Computed values

HSE predicts that cryolite (AlNa3F6) has a calculated electronic band gap of 9.36 eV.
r²SCAN gives Au4AgBa5 (P4/mmm, #123) a C11 of 57.1 GPa, a C12 of 22.9 GPa, a C13 of 23.2 GPa, a C33 of 55.3 GPa, a C44 of 12.3 GPa and a C66 of 12.9 GPa.
r²SCAN shifted to the HSE06 gap predicts that Sr2ZnTiS5 (Cmc21) has an index of refraction along a at a wavelength of 589 nm of 3.56, a refractive index n along [010] at λ = 589 nm of 3.35 and a n_c(589 nm) of 2.81.
r²SCAN predicts that Sc4PdC2 (Cmcm) has a nearest-neighbour Sc–C distance of 2.28 Å and a nearest-neighbour Sc–Pd distance of 2.68 Å.
r²SCAN+rVV10 gives C26H22Bi2Br6S4 (P-1, #2) a K/μ of 1.86, a longitudinal sound velocity of 2.74 km s⁻¹, a transverse elastic wave velocity v_t of 1.53 km s⁻¹, an average sound velocity of 1.70 km s⁻¹, a Debye temperature T_D of 213 K and a glass limit of κ_lat of 0.57 W m-1 K-1.
r²SCAN predicts that CoNd2BaO5 (Immm, #71) has a mean-field ordering temperature excluding 4f moments of 289 K, a Curie–Weiss temperature excluding 4f moments of -284 K, a spin-wave bandwidth of 52 meV, a spin-wave velocity v_sw (maximum) of 30 km s⁻¹ and a minimum spin-wave velocity of 0.72 km s⁻¹.
r²SCAN+rVV10 predicts that La4GeTe3 (Cmmm, #65) has an Im ε_inter at ħω = 0.5 eV of 11, an Im ε_inter at ħω = 0.75 eV of 5.9, an Im ε_inter at ħω = 1 eV of 2.5, an Im ε_inter at ħω = 1.25 eV of 2.6, an Im ε_inter at ħω = 1.5 eV of 5.7 and an Im ε_inter at ħω = 2 eV of 6.1.
r²SCAN gives YbRu2P2 (I4/mmm) a ρλ figure of merit along the worst transport axis of 18.6 ×10⁻¹⁶ Ω m².
r²SCAN+U predicts that CdV2O9P2 (Pnma, #62) has a mean Cd Bader volume of 15.0 Å^3, a mean V Bader volume of 8.2 Å^3, a mean P Bader volume of 2.8 Å^3 and a mean O Bader volume of 14.2 Å^3.
r²SCAN predicts that Fe2Ac2Ge2N (C2/m, #12) has a Ge 4s electron count per atom (filled states) of 1.4, a Ge 4s-band center vs. E_F (occupied states) of -8.70 eV, a Ge 4p electron count per atom (filled states) of 3.0, a Ge 4p-band center vs. E_F (occupied states) of -2.44 eV, a N 2p electron count per atom (filled states) of 4.0 and a N 2p-band center vs. E_F (occupied states) of -4.38 eV.
r²SCAN+rVV10 gives C12H18ClNO2 (P21, #4) a hull distance of 136 meV atom⁻¹, a crystal binding energy relative to isolated atoms of 4.58 eV atom⁻¹ and a density ρ of 1.30 g/cm3.
r²SCAN predicts that Au2CaP (Cm, #8) has a CIELAB lightness L* of 66, a CIELAB a* (+ red, − green) of 0.00, a colour coordinate b* of -18 and a C*_ab of 18.